{"formula": "tetragonal Mg4VO5(001) surface", "sg": "I4/m", "case": "8.5 Å thin film", "xc": "r²SCAN", "remark": "not the ground state", "specific surface energy [J/m2]": 1.13}
{"formula": "orthorhombic Ta2MoIr3", "sg": "Pmc21", "xc": "LAK", "calculated electronic band gap [eV]": 0.00}
{"formula": "WRh5", "sg": "Amm2", "case": "(010) surface, 8.2 Å film", "xc": "r²SCAN", "specific surface energy [J/m2]": 2.88}
{"formula": "monoclinic Au3InGaSn", "sg": "P21/m", "case": "V(Sn)^{×} defect, 24-site supercell", "xc": "r²SCAN", "density of states within about 0.4 eV of the Fermi energy [states/eV per atom]": 0.326}